{"formula": "amorphous Ga-Zn oxide (Ga:Zn = 1:2)", "case": "Zn atom (bonded to 4 O; 3.54 Å from the defect) at an O vacancy with one H 2.4 Å away (charge -1; as H on metal; the missing O was bonded to 1 Ga and 3 Zn; the metals nearest to the vacant site are Zn at 1.6 Å, Ga at 1.8 Å, Zn at 2.0 Å, Zn at 2.5 Å and Zn at 3.5 Å)", "xc": "HSE06 on r²SCAN geometries", "remark": "such values missed their lab check; a learned potential made the glass; metals trap two of the electrons, and in HSE06 such forms are almost never as stable as charge +1", "electric quadrupole interaction constant C_Q(⁶⁷Zn) [MHz]": -21.4}
{"formula": "amorphous oxide of Ga and Zn in the atomic ratio 1:5", "case": "Zn atom (bonded to 4 O; 2.43 Å from the defect) at interstitial H (charge -1; as a hydroxyl; nearest metals Zn at 2.2 Å, Zn at 2.4 Å, Zn at 2.4 Å, Zn at 2.4 Å and Zn at 2.8 Å)", "xc": "r²SCAN", "remark": "such values missed their lab check; a learned potential made the glass; it may ionize in a larger cell; metals trap two of the electrons, and in HSE06 such forms are almost never as stable as charge +1; includes a lasting rearrangement of the glass", "electric quadrupole interaction constant C_Q(⁶⁷Zn) [MHz]": -17.5, "EFG asymmetry parameter η": 0.78}
{"formula": "amorphous In-Zn oxide (In:Zn = 2:1)", "case": "Zn atom (bonded to 4 O; 3.53 Å from the defect) at an O vacancy holding one H (charge +1; as H on metal; the missing O was bonded to 4 In; nearest metals In at 1.9 Å, In at 2.4 Å, In at 2.4 Å, In at 2.8 Å and Zn at 3.5 Å)", "xc": "r²SCAN", "remark": "such values missed their lab check; a learned potential made the glass", "electric quadrupole interaction constant C_Q(⁶⁷Zn) [MHz]": 9.3, "EFG asymmetry parameter η": 0.74}
{"formula": "amorphous oxide of In and Zn in the atomic ratio 1:2", "case": "Zn atom (bonded to 4 O at 1.90 to 1.99 Å) (the lower in coupling of 2 such), defect-free, melt-quenched sample 5", "xc": "HSE06 on r²SCAN geometries", "remark": "such values missed their lab check; a learned potential made the glass", "electric quadrupole interaction constant C_Q(⁶⁷Zn) [MHz]": 13.5}
{"formula": "amorphous indium gallium zinc oxide with an atomic ratio of In:Ga:Zn = 2:1:3", "case": "Zn atom (bonded to 4 O; 3.80 Å from the defect) at an O vacancy holding one H (charge -1; as H on metal; the missing O was bonded to 3 In; nearest metals In at 2.1 Å, In at 2.6 Å, In at 2.6 Å, Ga at 2.6 Å and Ga at 3.1 Å)", "xc": "HSE06 on r²SCAN geometries", "remark": "such values missed their lab check; a learned potential made the glass; the structure isn't a minimum in HSE06; it may ionize in a larger cell; metals trap two of the electrons, and in HSE06 such forms are almost never as stable as charge +1", "electric quadrupole interaction constant C_Q(⁶⁷Zn) [MHz]": -18.5}
{"formula": "amorphous In-Ga-Zn oxide (In:Ga:Zn = 2:1:2)", "case": "Zn atom (bonded to 4 O; 2.31 Å from the defect) at an O vacancy holding one H (charge -1; as H on metal; the missing O was bonded to 2 In and 1 Ga; nearest metals Ga at 1.6 Å, In at 1.6 Å, In at 2.8 Å, Ga at 3.2 Å and Zn at 3.5 Å)", "xc": "r²SCAN", "remark": "such values missed their lab check; a learned potential made the glass; it may ionize in a larger cell; metals trap two of the electrons, and in HSE06 such forms are almost never as stable as charge +1", "electric quadrupole interaction constant C_Q(⁶⁷Zn) [MHz]": -12.6, "EFG asymmetry parameter η": 0.62}
{"formula": "amorphous In-Ga-Zn oxide (In:Ga:Zn = 1:4:1)", "case": "Zn atom (bonded to 4 O; 3.89 Å from the defect) at an O vacancy (charge +2; the missing O was bonded to 2 Ga and 1 Zn; nearest metals Ga at 2.3 Å, Zn at 2.4 Å, Ga at 2.6 Å, Ga at 3.5 Å and Ga at 3.6 Å)", "xc": "HSE06 on r²SCAN geometries", "remark": "such values missed their lab check; a learned potential made the glass", "electric quadrupole interaction constant C_Q(⁶⁷Zn) [MHz]": -30.2}
{"formula": "amorphous indium gallium zinc oxide with an atomic ratio of In:Ga:Zn = 5:1:3", "case": "Zn atom (bonded to 4 O; 2.97 Å from the defect) at interstitial H (charge +1; as a hydroxyl; nearest metals Zn at 2.3 Å, Zn at 2.4 Å, Zn at 2.6 Å, In at 2.8 Å and Zn at 3.0 Å)", "xc": "LAK on r²SCAN geometries", "remark": "such values missed their lab check; a learned potential made the glass", "electric quadrupole interaction constant C_Q(⁶⁷Zn) [MHz]": 26.4}
{"formula": "amorphous Ga-Zn oxide (Ga:Zn = 1:1)", "case": "Zn atom (neighbours O at 1.95, 1.97, 2.00 and 2.04 Å; nearest metal Ga at 3.04 Å; 2.01 Å from the defect) at an O vacancy (charge +2; the missing O was bonded to 2 Ga and 1 Zn; nearest metals Ga at 1.6 Å, Ga at 2.0 Å, Zn at 2.0 Å, Zn at 3.0 Å and Zn at 3.4 Å)", "xc": "HSE06 on r²SCAN geometries", "remark": "such values missed their lab check; a learned potential made the glass; includes a lasting rearrangement of the glass", "electric quadrupole interaction constant C_Q(⁶⁷Zn) [MHz]": -17.4, "EFG asymmetry parameter η": 0.26}
{"formula": "amorphous indium gallium zinc oxide with an atomic ratio of In:Ga:Zn = 1:1:4", "case": "Zn atom (neighbours O at 1.92, 1.93, 1.99 and 2.11 Å; nearest metal Zn at 2.91 Å; 2.34 Å from the defect) at interstitial H (charge +1; as a hydroxyl; nearest metals Zn at 2.3 Å, Ga at 2.6 Å, Ga at 2.7 Å, In at 2.9 Å and Zn at 2.9 Å)", "xc": "r²SCAN", "remark": "such values missed their lab check; a learned potential made the glass", "electric quadrupole interaction constant C_Q(⁶⁷Zn) [MHz]": 24.1, "EFG asymmetry parameter η": 0.54}
{"formula": "amorphous oxide of Ga and Zn in the atomic ratio 5:1", "case": "Zn atom (bonded to 4 O; 2.42 Å from the defect) at an O vacancy holding one H (charge +1; as H on metal; the missing O was bonded to 2 Ga and 1 Zn; nearest metals Ga at 1.8 Å, Ga at 2.2 Å, Zn at 2.4 Å, Ga at 2.9 Å and Ga at 3.1 Å)", "xc": "HSE06 on r²SCAN geometries", "remark": "such values missed their lab check; a learned potential made the glass", "electric quadrupole interaction constant C_Q(⁶⁷Zn) [MHz]": 40.2}
{"formula": "amorphous indium gallium zinc oxide with an atomic ratio of In:Ga:Zn = 1:3:6", "case": "Zn atom (with a share of the trapped electrons; neighbours O at 1.97, 2.03 and 2.12 Å; nearest metal Zn at 2.53 Å; 1.76 Å from the defect) at an O vacancy holding one H (charge -1; as H on metal; the missing O was bonded to 1 In, 1 Ga and 2 Zn; nearest metals Zn at 1.6 Å, Zn at 1.8 Å, Ga at 2.2 Å, In at 2.3 Å and Zn at 2.6 Å)", "xc": "LAK on r²SCAN geometries", "remark": "such values missed their lab check; a learned potential made the glass; it may ionize in a larger cell; metals trap two of the electrons, and in HSE06 such forms are almost never as stable as charge +1; the sign means little, as η is near 1", "electric quadrupole interaction constant C_Q(⁶⁷Zn) [MHz]": 20.8, "EFG asymmetry parameter η": 0.99}
{"formula": "amorphous oxide of In and Zn in the atomic ratio 1:5", "case": "Zn atom (bonded to 4 O; 2.22 Å from the defect) at an O vacancy (charge +2; the missing O was bonded to 2 In and 2 Zn; nearest metals In at 2.2 Å, Zn at 2.2 Å, In at 2.4 Å, Zn at 2.5 Å and Zn at 3.2 Å)", "xc": "r²SCAN", "remark": "such values missed their lab check; a learned potential made the glass; the structure isn't a minimum in HSE06", "electric quadrupole interaction constant C_Q(⁶⁷Zn) [MHz]": 32.3, "EFG asymmetry parameter η": 0.09}
{"formula": "amorphous indium gallium zinc oxide with an atomic ratio of In:Ga:Zn = 1:1:2", "case": "Zn atom (neighbours O at 1.99, 2.00 and 2.01 Å; H at 1.60 Å; nearest metal Zn at 2.66 Å; 1.6 Å from the defect) at interstitial H (charge -1; as H on metal; nearest metals Zn at 1.6 Å, Zn at 1.9 Å, Ga at 2.5 Å, Zn at 2.6 Å and Ga at 3.0 Å)", "xc": "r²SCAN", "remark": "such values missed their lab check; a learned potential made the glass; usually not the lowest form at this charge", "electric quadrupole interaction constant C_Q(⁶⁷Zn) [MHz]": -16.0, "EFG asymmetry parameter η": 0.71}
{"formula": "amorphous oxide of Ga and Zn in the atomic ratio 2:1", "case": "Zn atom (bonded to 4 O and 1 H; to 4 O without the defect; 2.16 Å from the defect) at interstitial H (charge -1; as H on metal; nearest metals Ga at 1.5 Å, Zn at 2.2 Å, Ga at 2.7 Å, Ga at 3.2 Å and Zn at 3.7 Å)", "xc": "LAK on r²SCAN geometries", "remark": "such values missed their lab check; a learned potential made the glass; usually not the lowest form at this charge", "electric quadrupole interaction constant C_Q(⁶⁷Zn) [MHz]": -18.4}
{"formula": "amorphous indium gallium zinc oxide with an atomic ratio of In:Ga:Zn = 3:1:1", "case": "Zn atom (neighbours O at 2.11, 2.14, 2.15, 2.23 and 2.26 Å; H at 1.80 Å; nearest metal Zn at 3.10 Å; 1.8 Å from the defect) at an O vacancy holding one H (charge -1; as H on metal; the missing O was bonded to 2 In, 1 Ga and 1 Zn; nearest metals Zn at 2.0 Å, Ga at 2.1 Å, In at 2.3 Å, In at 2.5 Å and In at 3.2 Å)", "xc": "r²SCAN", "remark": "such values missed their lab check; a learned potential made the glass; it may ionize in a larger cell; metals trap two of the electrons, and in HSE06 such forms are almost never as stable as charge +1", "electric quadrupole interaction constant C_Q(⁶⁷Zn) [MHz]": -7.9, "EFG asymmetry parameter η": 0.66}
{"formula": "amorphous indium gallium zinc oxide with an atomic ratio of In:Ga:Zn = 5:1:6", "case": "Zn atom (bonded to 4 O at 1.96 to 2.03 Å), defect-free, melt-quenched sample 5", "xc": "r²SCAN", "remark": "such values missed their lab check; a learned potential made the glass", "electric quadrupole interaction constant C_Q(⁶⁷Zn) [MHz]": 16.0, "EFG asymmetry parameter η": 0.76}
{"formula": "amorphous indium gallium zinc oxide with an atomic ratio of In:Ga:Zn = 1:3:2", "case": "Zn atom (bonded to 3 O and 1 H; to 4 O without the defect; 1.82 Å from the defect) at an O vacancy with one H 2.2 Å away (charge -1; as H on metal; the missing O was bonded to 3 Ga; the metals nearest to the vacant site are Ga at 1.6 Å, Ga at 1.6 Å, Ga at 2.5 Å, Ga at 3.2 Å and Ga at 3.3 Å)", "xc": "LAK on r²SCAN geometries", "remark": "such values missed their lab check; a learned potential made the glass; metals trap two of the electrons, and in HSE06 such forms are almost never as stable as charge +1", "electric quadrupole interaction constant C_Q(⁶⁷Zn) [MHz]": 28.2}
{"formula": "amorphous indium gallium zinc oxide with an atomic ratio of In:Ga:Zn = 4:1:1", "case": "Zn atom (bonded to 4 O; 2.12 Å from the defect) at an O vacancy holding one H (charge +1; as H on metal; the missing O was bonded to 2 In, 1 Ga and 1 Zn; nearest metals Ga at 1.6 Å, Zn at 2.1 Å, In at 2.4 Å, In at 2.5 Å and Ga at 3.2 Å)", "xc": "LAK on r²SCAN geometries", "remark": "such values missed their lab check; a learned potential made the glass", "electric quadrupole interaction constant C_Q(⁶⁷Zn) [MHz]": -29.8}
{"formula": "amorphous In-Zn oxide (In:Zn = 1:3)", "case": "Zn atom (bonded to 4 O; 3.95 Å from the defect) at interstitial H (charge +1; as a hydroxyl; nearest metals Zn at 2.3 Å, Zn at 2.4 Å, In at 2.6 Å, In at 2.8 Å and In at 2.9 Å)", "xc": "r²SCAN", "remark": "such values missed their lab check; a learned potential made the glass", "electric quadrupole interaction constant C_Q(⁶⁷Zn) [MHz]": 15.7, "EFG asymmetry parameter η": 0.57}
{"formula": "amorphous In-Ga-Zn oxide (In:Ga:Zn = 2:3:1)", "case": "Zn atom (bonded to 4 O; 2.68 Å from the defect) at an O vacancy (charge 0; the missing O was bonded to 2 Ga and 1 Zn; nearest metals Ga at 1.6 Å, Ga at 1.7 Å, Zn at 2.7 Å, Ga at 3.4 Å and Zn at 3.5 Å)", "xc": "HSE06 on r²SCAN geometries", "remark": "such values missed their lab check; a learned potential made the glass; the sign means little, as η is near 1", "electric quadrupole interaction constant C_Q(⁶⁷Zn) [MHz]": -22.4}
{"formula": "amorphous oxide of In and Zn in the atomic ratio 1:1", "case": "Zn atom (bonded to 4 O; 3.59 Å from the defect) at an O vacancy (charge +2; the missing O was bonded to 1 In and 2 Zn; nearest metals Zn at 2.0 Å, Zn at 2.1 Å, In at 2.2 Å, Zn at 3.4 Å and Zn at 3.6 Å)", "xc": "HSE06 on r²SCAN geometries", "remark": "such values missed their lab check; a learned potential made the glass", "electric quadrupole interaction constant C_Q(⁶⁷Zn) [MHz]": -19.4}
{"formula": "amorphous indium gallium zinc oxide with an atomic ratio of In:Ga:Zn = 1:2:1", "case": "Zn atom (bonded to 4 O at 1.95 to 2.11 Å), defect-free, melt-quenched sample 6", "xc": "HSE06 on r²SCAN geometries", "remark": "such values missed their lab check; a learned potential made the glass", "electric quadrupole interaction constant C_Q(⁶⁷Zn) [MHz]": 26.1}
{"formula": "amorphous oxide of In and Zn in the atomic ratio 5:1", "case": "Zn atom (bonded to 5 O; to 4 O without the defect; 3.35 Å from the defect) at an O vacancy holding two H (charge 0; as two H on metals; the missing O was bonded to 3 In; nearest metals In at 1.8 Å, In at 2.2 Å, In at 2.3 Å, In at 3.1 Å and In at 3.3 Å)", "xc": "HSE06 on r²SCAN geometries", "remark": "such values missed their lab check; a learned potential made the glass; includes a lasting rearrangement of the glass", "electric quadrupole interaction constant C_Q(⁶⁷Zn) [MHz]": 18.7}
{"formula": "amorphous InGaZnO4 quenched at 3 K/ps", "case": "Zn atom (bonded to 4 O; 2.47 Å from the defect) at interstitial H (charge -1; as H on metal; nearest metals In at 1.8 Å, Zn at 2.5 Å, Ga at 2.9 Å, In at 3.1 Å and Ga at 3.1 Å)", "xc": "r²SCAN", "remark": "such values missed their lab check; a learned potential made the glass; usually not the lowest form at this charge; includes a lasting rearrangement of the glass; the sign means little, as η is near 1", "electric quadrupole interaction constant C_Q(⁶⁷Zn) [MHz]": 23.4, "EFG asymmetry parameter η": 0.90}
{"formula": "amorphous indium gallium zinc oxide with an atomic ratio of In:Ga:Zn = 2:1:1", "case": "Zn atom (bonded to 6 O; 3.62 Å from the defect) at an O vacancy holding one H (charge -1; as H on metal; the missing O was bonded to 1 In and 2 Ga; nearest metals Ga at 1.9 Å, Ga at 2.0 Å, In at 2.3 Å, In at 3.0 Å and Zn at 3.5 Å)", "xc": "r²SCAN", "remark": "such values missed their lab check; a learned potential made the glass; it may ionize in a larger cell; metals trap two of the electrons, and in HSE06 such forms are almost never as stable as charge +1", "electric quadrupole interaction constant C_Q(⁶⁷Zn) [MHz]": 8.8, "EFG asymmetry parameter η": 0.20}